First-principles data

Formula  Case  Method  Remark  Change in the cell's dipole moment on adsorption (positive if its positive end points outward) [e Å]  Zero-point correction to the adsorption energy [eV]  Harmonic entropy of adsorption (250 °C, 1 bar) [J/(mol K)]
methylated amorphous SiO2 (a model of SiOCH), with 2.8 Si-CH3 and 1.4 OH per nm²  H2 adsorbed on a full inhibitor layer of (dimethylamino)trimethylsilane (bound by SiMe3(NMe2) + H* → SiC3H9* + C2H7N; 0.7 per nm²), 1.45 nm² cell  r2SCAN+rVV10  one patch of a glass that a learned potential made; the slab may have a lower form  0.01  0.03  -44
beta-Si3N4 (0001) with 6.0 OH and 6.0 NH groups per nm²  (ethylcyclopentadienyl)(pyrrolyl)ruthenium adsorbed, lateral cell area: 1.50 nm²  r2SCAN+rVV10  the slab has a lower form  0.86  0.02  -198